crystal & symmetry & case & theory & shortest B-Rh distance [Å] & distance of B from the nearest ideal Rh site (a vacated one) [Å] \\
\hline
Rh & Fm-3m & B trapped at a vacancy, B next to 5 Rh & r²SCAN & 2.05 & 1.19 \\